First-principles data

Within MS2, VTaC<sub>2</sub> in P4mm is found to have a mean density of states in a window of roughly ±0.4 eV centred on E<sub>F</sub> of 0.451 states/eV per atom.
CsAcTeSe in R3m (+0.5% uniaxial strain along [11-20]) was studied in r²SCAN, where its average transverse strain equals -0.138 %.
Within HSE, FePdPt<sub>2</sub> in P4/mmm (+0.75% [110] uniaxial strain) (remark: without LO-TO splitting) is found to have a highest-frequency Γ mode without LO–TO splitting of 221 1/cm.
Au<sub>2</sub>CrO<sub>2</sub> in P-3m1 (under biaxial strain of +1% in the (0001) plane, other dimensions fixed) was studied in HSE (remark: doubtful: the k-mesh, or the interpolation on it, may be too coarse), where its magnetization M equals 0.59 μ_B/atom.
Within r2SCAN+D3(BJ), MoVS<sub>3</sub>Se in P3m1 is found to have a crystallographic density D<sub>x</sub> of 4.884 g cm⁻³, a mean nearest-neighbor separation of 2.399 angstrom, a lattice parameter a of 3.205 angstrom, a lattice parameter c of 12.31 angstrom and a mean Mo-site bond distance (CN = 6) of 2.456 angstrom.
MgTaRh<sub>2</sub> in I4/mmm was studied in HSE (remark: doubtful: it includes the strain energy of another functional's geometry), where its enthalpy of formation equals -0.76 eV/atom.
Within GGA-PBEsol, HfTa<sub>2</sub> in P-6m2 is found to have a ρλ perpendicular to the c-axis of 7.305 10⁻¹⁶ Ω m² and a c-axis resistivity–mean free path product of 11.46 10⁻¹⁶ Ω m².
Ta<sub>2</sub>Pd<sub>3</sub>Ag in P4mm was studied in MACE-MPA-0 (machine-learned potential), where its enthalpy of formation equals -0.26 eV/atom.